First-principles data

amorphous InGaZnO_x (In/Ga/Zn molar ratio 3/1/2), O atom (bonded to 1 Ga and 2 Zn at 1.81 to 1.90 Å), defect-free, melt-quenched sample 7
functional: r2SCAN with semicore states
remark: such values missed their lab check; a learned potential made the glass
¹⁷O QCC (C_Q): 5.26 MHz

amorphous InGaZnO_x (In/Ga/Zn molar ratio 1/1/4), O atom (bonded to 1 In and 3 Zn at 1.93 to 2.13 Å), defect-free, melt-quenched sample 2
functional: r2SCAN with semicore states
remark: such values missed their lab check; a learned potential made the glass
¹⁷O QCC (C_Q): 2.56 MHz

amorphous InGaZnO$_{4}$ cooled from the melt at 270 K/ps, O atom (bonded to 1 In, 1 Ga and 1 Zn; 2.33 Å from the defect) at an O vacancy holding one H (charge +1; as H on metal; the missing O was bonded to 1 Ga and 3 Zn; nearest metals Ga at 1.8 Å, Zn at 2.1 Å, Zn at 2.3 Å, Zn at 2.8 Å and Zn at 2.9 Å)
functional: HSE06 on r2SCAN geometries
remark: such values missed their lab check; a learned potential made the glass
¹⁷O QCC (C_Q): 5.74 MHz

amorphous InGaZnO_x (In/Ga/Zn molar ratio 2/1/1), O atom (bonded to 1 In, 1 Ga and 1 Zn at 1.86 to 2.05 Å), defect-free, melt-quenched sample 3
functional: HSE06 on r2SCAN geometries
remark: such values missed their lab check; a learned potential made the glass
¹⁷O QCC (C_Q): 6.08 MHz

amorphous form of Ga$_{2}$O$_{3}$, O atom (bonded to 3 Ga at 1.82 to 1.93 Å), defect-free, melt-quenched sample 2
functional: LAK on r2SCAN geometries
remark: such values missed their lab check; a learned potential made the glass
¹⁷O QCC (C_Q): 6.09 MHz

amorphous GaZnO_x (Ga/Zn = 5/1), O atom (bonded to 2 Ga and 1 Zn; 3.08 Å from the defect) at an O vacancy holding two H (charge 0; as two H on metals; the missing O was bonded to 2 Ga and 2 Zn; nearest metals Zn at 1.8 Å, Ga at 2.0 Å, Ga at 2.1 Å, Zn at 2.3 Å and Ga at 3.3 Å)
functional: HSE06 on r2SCAN geometries
remark: such values missed their lab check; a learned potential made the glass
¹⁷O QCC (C_Q): 5.97 MHz

amorphous In-Ga-Zn oxide (In:Ga:Zn = 2:1:2), O atom (bonded to 2 In and 1 Zn; 3.92 Å from the defect) at interstitial H (charge -1; as H on metal; nearest metals Zn at 1.6 Å, In at 2.0 Å, Zn at 2.8 Å, Zn at 3.5 Å and Zn at 3.6 Å)
functional: LAK on r2SCAN geometries
remark: such values missed their lab check; a learned potential made the glass; usually not the lowest form at this charge
¹⁷O QCC (C_Q): 4.94 MHz

amorphous InGaZnO_x (In/Ga/Zn molar ratio 4/2/3), O atom (bonded to 4 In at 2.09 to 2.39 Å), defect-free, melt-quenched sample 3
functional: r2SCAN
remark: such values missed their lab check; a learned potential made the glass
¹⁷O QCC (C_Q): 2.03 MHz
EFG tensor asymmetry: 0.41

amorphous InGaZnO_x (In/Ga/Zn molar ratio 5/1/6), O atom (bonded to 2 In, 1 Ga and 1 Zn; 2.99 Å from the defect) at interstitial H (charge -1; as H on metal; nearest metals Zn at 1.7 Å, Zn at 1.7 Å, Ga at 2.8 Å, Zn at 3.0 Å and In at 3.1 Å)
functional: r2SCAN
remark: such values missed their lab check; a learned potential made the glass; usually not the lowest form at this charge
¹⁷O QCC (C_Q): 3.16 MHz
EFG tensor asymmetry: 0.73

amorphous form of In$_{2}$O$_{3}$, O atom (neighbours In at 2.03 Å (which has 5 O), In at 2.21 Å (5 O), In at 2.29 Å (6 O), In at 2.29 Å (6 O); 2.66 Å from the defect) at an O vacancy holding one H (charge +1; as H on metal; the missing O was bonded to 4 In; nearest metals In at 1.9 Å, In at 2.2 Å, In at 2.3 Å, In at 2.5 Å and In at 3.7 Å)
functional: LAK on r2SCAN geometries
remark: such values missed their lab check; a learned potential made the glass
¹⁷O QCC (C_Q): 2.85 MHz
EFG tensor asymmetry: 0.49

amorphous InGaZnO_x (In/Ga/Zn molar ratio 2/2/1), O atom (bonded to 2 In, 1 Ga and 1 Zn; 2.78 Å from the defect) at interstitial H (charge +1; as a hydroxyl; nearest metals Ga at 2.3 Å, Zn at 2.6 Å, Ga at 2.9 Å, In at 3.1 Å and Ga at 3.2 Å)
functional: r2SCAN
remark: such values missed their lab check; a learned potential made the glass; includes a lasting rearrangement of the glass
¹⁷O QCC (C_Q): 3.47 MHz
EFG tensor asymmetry: 0.39

amorphous In-Ga-Zn oxide (In:Ga:Zn = 3:1:1), O atom (bonded to 3 In at 2.04 to 2.08 Å), defect-free, quenched sample 1
functional: LAK on r2SCAN geometries
remark: such values missed their lab check; a learned potential made the glass
¹⁷O QCC (C_Q): 3.69 MHz